Computed values

W5Ti3 (Pm) / DFT-r2SCAN / mean distance from the Ti site to its first shell of neighbours: 2.910 Å
titanium monoaluminide (Cm) / DFT-r2SCAN / mean distance from the Ti site to its first shell of neighbours: 2.899 Å